r2SCAN, against HSE06's band edges predicts that interstitial Mg in β-CdP₂ has a donor level below the CBM of 0.37 eV and a deepest defect energy level (above the VBM or below the CBM, whichever is closer) of 0.70 eV.
r2SCAN, against HSE06's band edges gives interstitial Ag in tetragonal Pb₃O₄ a donor level below the CBM of 0.15 eV, an acceptor energy level E_A measured from the top of the valence band of 1.94 eV and a deepest defect energy level (above the VBM or below the CBM, whichever is closer) of 0.15 eV.
r2SCAN, against HSE06's band edges gives a Tc-on-Ta substitution in LiNbO3-type LiTaO₃ a donor level below the CBM of 2.87 eV, an acceptor energy level E_A measured from the top of the valence band of 2.73 eV and a deepest defect energy level (above the VBM or below the CBM, whichever is closer) of 2.66 eV.
r2SCAN+rVV10, against HSE06's band edges predicts that a Cr-on-vanadium substitution in V₂O₅ (No. 62) has a donor level below the CBM of 1.92 eV, an acceptor energy level E_A measured from the top of the valence band of 3.40 eV and a deepest defect energy level (above the VBM or below the CBM, whichever is closer) of 1.64 eV.
a hydrogen-like model (on r2SCAN's band mass) gives interstitial Al in rock-salt ZnO (No. 225) (remark: a hydrogen-like estimate) a donor level below the CBM of 0.01 eV and a deepest defect energy level (above the VBM or below the CBM, whichever is closer) of 0.04 eV.
a hydrogen-like model (on r2SCAN's band mass) predicts that interstitial C in YSc₂N₃ (No. 164) (remark: a hydrogen-like estimate) has a donor level below the CBM of 0.00 eV.
r2SCAN, against HSE06's band edges gives a N-on-O substitution in BaAlBO₄ (No. 8) a donor level below the CBM of 4.71 eV, a depth of the deepest N level of 2.61 eV and an acceptor energy level E_A measured from the top of the valence band of 2.61 eV.
r2SCAN, against HSE06's band edges predicts that a Rh-on-Si substitution in Mg₂Si₂As₃P (No. 5) has a donor level below the CBM of 1.07 eV, an acceptor energy level E_A measured from the top of the valence band of 1.26 eV, a deepest defect energy level (above the VBM or below the CBM, whichever is closer) of 0.76 eV, a defect-related photoluminescence (PL) peak energy of 0.87 eV and a classical energy barrier to non-radiative capture at the defect of 0.95 eV.
a hydrogen-like model (on r2SCAN's band mass) predicts that an Al-on-Pd substitution in tetragonal PdS (remark: a hydrogen-like estimate) has a donor level below the CBM of 0.02 eV and a deepest defect energy level (above the VBM or below the CBM, whichever is closer) of 0.02 eV.
r2SCAN, against HSE06's band edges gives interstitial F in brookite TiO2 (Pbca) a donor level below the CBM of 1.85 eV, a deepest defect energy level (above the VBM or below the CBM, whichever is closer) of 1.85 eV and an acceptor energy level E_A measured from the top of the valence band of 2.02 eV.
r2SCAN+rVV10, against HSE06's band edges gives interstitial Ni in Ag2HgGeTe3S (Cm) a donor level below the CBM of 0.36 eV and a deepest defect energy level (above the VBM or below the CBM, whichever is closer) of 0.36 eV.
r2SCAN, against HSE06's band edges predicts that a Mn-on-Sc substitution in YSc₃O₆ (No. 11) has a donor level below the CBM of 2.00 eV, an acceptor energy level E_A measured from the top of the valence band of 2.82 eV and a deepest defect energy level (above the VBM or below the CBM, whichever is closer) of 2.00 eV.
r2SCAN, against HSE06's band edges predicts that interstitial Be in Ca₃Ta₂O₈ (No. 88) has a donor level below the CBM of 1.03 eV, an acceptor energy level E_A measured from the top of the valence band of 4.98 eV and a deepest defect energy level (above the VBM or below the CBM, whichever is closer) of 1.03 eV.
a hydrogen-like model (on r2SCAN's band mass) gives interstitial Cu in ZrSnO₄ (No. 65) (remark: a hydrogen-like estimate) a donor level below the CBM of 0.02 eV.
r2SCAN+rVV10, against HSE06's band edges gives Ag on Mg's site in MgC20N2F28 (P-1) a donor level below the CBM of 4.92 eV, an acceptor energy level E_A measured from the top of the valence band of 1.77 eV, a deepest defect energy level (above the VBM or below the CBM, whichever is closer) of 1.77 eV, a defect-related photoluminescence (PL) peak energy of 3.05 eV and a classical energy barrier to non-radiative capture at the defect of 9.42 eV.
r2SCAN, against HSE06's band edges predicts that interstitial Br in monoclinic Cu₂GeS₃ (No. 9) has a donor level below the CBM of 0.70 eV, an acceptor energy level E_A measured from the top of the valence band of 0.50 eV and a deepest defect energy level (above the VBM or below the CBM, whichever is closer) of 0.50 eV.
r2SCAN, against HSE06's band edges gives a vanadium-on-In substitution in CuAu-ordered InGaP₂ (No. 115) a donor level below the CBM of 1.60 eV, an acceptor energy level E_A measured from the top of the valence band of 1.56 eV and a deepest defect energy level (above the VBM or below the CBM, whichever is closer) of 0.19 eV.
r2SCAN+rVV10, against HSE06's band edges predicts that a Sb-on-Te substitution in Mg₄TeSe₂S (No. 115) has a donor level below the CBM of 2.16 eV, an acceptor energy level E_A measured from the top of the valence band of 1.51 eV, a deepest defect energy level (above the VBM or below the CBM, whichever is closer) of 1.35 eV, a defect-related photoluminescence (PL) peak energy of 1.05 eV and a classical energy barrier to non-radiative capture at the defect of 0.59 eV.
r2SCAN, against HSE06's band edges predicts that interstitial Cl in SrLaGa₃O₇ (No. 35) has a donor level below the CBM of 3.81 eV, an acceptor energy level E_A measured from the top of the valence band of 1.24 eV and a deepest defect energy level (above the VBM or below the CBM, whichever is closer) of 1.24 eV.
r2SCAN, against HSE06's band edges predicts that interstitial Li in Cu2GaAlS4 (I-4) has a donor level below the CBM of 0.37 eV, an acceptor energy level E_A measured from the top of the valence band of 2.24 eV and a deepest defect energy level (above the VBM or below the CBM, whichever is closer) of 0.37 eV.
r2SCAN+rVV10, against HSE06's band edges gives interstitial O in BaBi2O4 (C2/m) a donor level below the CBM of 2.77 eV, an acceptor energy level E_A measured from the top of the valence band of 1.80 eV and a deepest defect energy level (above the VBM or below the CBM, whichever is closer) of 1.80 eV.
r2SCAN, against HSE06's band edges predicts that interstitial Te in La₃Al₅O₁₂ garnet has a donor level below the CBM of 2.17 eV, an acceptor energy level E_A measured from the top of the valence band of 4.39 eV and a deepest defect energy level (above the VBM or below the CBM, whichever is closer) of 2.17 eV.
r2SCAN, against HSE06's band edges predicts that a Sb-on-Ge substitution in GeSiS₄ (No. 82) has a donor level below the CBM of 1.75 eV, an acceptor energy level E_A measured from the top of the valence band of 2.11 eV and a deepest defect energy level (above the VBM or below the CBM, whichever is closer) of 1.75 eV.
a hydrogen-like model (on r2SCAN+rVV10's band mass) predicts that interstitial Al in 1T-TiS₂ (remark: a hydrogen-like estimate) has a donor level below the CBM of 0.00 eV and a deepest defect energy level (above the VBM or below the CBM, whichever is closer) of 0.02 eV.
r2SCAN, against HSE06's band edges gives interstitial C in InGa₂AlO₆ (No. 15) a donor level below the CBM of 0.82 eV, an acceptor energy level E_A measured from the top of the valence band of 3.40 eV and a deepest defect energy level (above the VBM or below the CBM, whichever is closer) of 1.87 eV.
r2SCAN, against HSE06's band edges gives interstitial H in Sc2Se3 (Fddd) a donor level below the CBM of 0.27 eV, a deepest defect energy level (above the VBM or below the CBM, whichever is closer) of 0.27 eV, an acceptor energy level E_A measured from the top of the valence band of 1.19 eV and a formation energy of H_i⁺ at the VBM of 0.68 eV.
r2SCAN, against HSE06's band edges predicts that Cu on Ca's site in BaCa2O3 (P-3m1) has a donor level below the CBM of 2.64 eV, an acceptor energy level E_A measured from the top of the valence band of 2.06 eV and a deepest defect energy level (above the VBM or below the CBM, whichever is closer) of 1.80 eV.
r2SCAN, against HSE06's band edges predicts that interstitial Na in Ag₂InBSe₄ (No. 82) has a donor level below the CBM of 0.05 eV, an acceptor energy level E_A measured from the top of the valence band of 1.46 eV and a deepest defect energy level (above the VBM or below the CBM, whichever is closer) of 0.05 eV.
a hydrogen-like model (on r2SCAN's band mass) gives interstitial Li in AlSiCN (No. 156) (remark: a hydrogen-like estimate) a donor level below the CBM of 0.07 eV and a deepest defect energy level (above the VBM or below the CBM, whichever is closer) of 0.07 eV.
a hydrogen-like model (on r2SCAN's band mass) predicts that interstitial Ag in Cd₂OSe (No. 122) (remark: a hydrogen-like estimate) has a donor level below the CBM of 0.01 eV.
r2SCAN, against HSE06's band edges gives a Ta-on-Cu substitution in stannite-type Cu₂ZnGeS₄ a donor level below the CBM of 0.36 eV, an acceptor energy level E_A measured from the top of the valence band of 1.27 eV and a deepest defect energy level (above the VBM or below the CBM, whichever is closer) of 0.77 eV.
r2SCAN, against HSE06's band edges gives Cu on Zn's site in MgZn3S4 (P-43m) a donor level below the CBM of 3.13 eV, a depth of the deepest Cu level of 1.36 eV and an acceptor energy level E_A measured from the top of the valence band of 1.36 eV.